Calculated properties

Na2PdS2 (No. 36) by DFT-r2SCAN => phonon free energy Fph(50 K) 34 meV/atom, phonon free energy Fph(100 K) 30 meV/atom, phonon free energy Fph(200 K) 13 meV/atom, phonon free energy Fph(298 K) -15 meV/atom, phonon free energy Fph(600 K) -143 meV/atom, phonon free energy Fph(1000 K) -372 meV/atom
RbFeS2 (No. 15) by r²SCAN+rVV10 (remark: without LO-TO splitting) => top zone-centre optical mode 392 1/cm
RhAsS4 (No. 12), hole-type charge carriers by r²SCAN + SOC (remark: The undoped crystal's own electrons and holes change the coefficient by 10 μV/K or more up to 10¹⁹ per cm³ at 900 K, and the second set's often at heavier doping and lower temperature too. Those values hang on the gap, and on giving electrons and holes the same relaxation time. r2SCAN usually makes a gap too narrow. HSE06 gives these bands a gap of 1.41 eV) => thermopower S with 1e+18 carriers/cm³ at 300 K 713 uV/K, thermopower S with 1e+19 carriers/cm³ at 300 K 515 uV/K, thermopower S with 1e+20 carriers/cm³ at 300 K 319 uV/K, thermopower S with 1e+21 carriers/cm³ at 300 K 140 uV/K
Bi3InS6 (No. 36) by r²SCAN + SOC (remark: The undoped crystal's own electrons and holes change the coefficient by 10 μV/K or more up to 10¹⁸ per cm³ at 900 K, and the second set's often at heavier doping and lower temperature too. Those values hang on the gap, and on giving electrons and holes the same relaxation time. r2SCAN usually makes a gap too narrow. HSE06 gives these bands a gap of 1.46 eV) => σaa/τ at zero doping and T = 600 K 0.00020 ×10¹⁸ per Ω m s, σaa/τ at zero doping and T = 900 K 0.013 ×10¹⁸ per Ω m s, ratio of b-axis electrical conductivity to relaxation time at 600 K without doping 0.00011 ×10¹⁸ per Ω m s, ratio of b-axis electrical conductivity to relaxation time at 900 K without doping 0.0069 ×10¹⁸ per Ω m s, σc/τ (undoped, 600 K) 0.00018 ×10¹⁸ per Ω m s, σc/τ (undoped, 900 K) 0.013 ×10¹⁸ per Ω m s
Li4TlF7 (No. 216) by DFT-r2SCAN => one-dimensional rms displacement of Li atoms at 298 K 0.131 Å, one-dimensional rms displacement of Tl atoms at 298 K 0.108 Å, one-dimensional rms displacement of F atoms at 298 K 0.140 Å
barium tetratitanate (BaTi4O9) (No. 59) by DFT-r2SCAN => optical permittivity ε_opt 5.21, lattice contribution to the permittivity ε_latt 40.9, refractive index 2.28, birefringence magnitude 0.070, reflectance R (hν < Eg) 0.153, αel 24.3 Å³ per formula unit; vs expt.: refractive index = 2.38 (orthorhombic, at 589 nm, least principal value)
Sr5Ge3 (No. 140), hole-type charge carriers by HSE06 + SOC => thermopower S with 1e+18 carriers/cm³ at 600 K 12 uV/K, thermopower S with 1e+19 carriers/cm³ at 600 K 14 uV/K, thermopower S with 1e+20 carriers/cm³ at 600 K 36 uV/K, thermopower S with 1e+21 carriers/cm³ at 600 K 49 uV/K
zinc orthoborate (Zn3(BO3)2) (No. 2), hole-type charge carriers by r²SCAN + SOC => thermopower S with 1e+18 carriers/cm³ at 300 K 694 uV/K, thermopower S with 1e+19 carriers/cm³ at 300 K 496 uV/K, thermopower S with 1e+20 carriers/cm³ at 300 K 297 uV/K, thermopower S with 1e+21 carriers/cm³ at 300 K 102 uV/K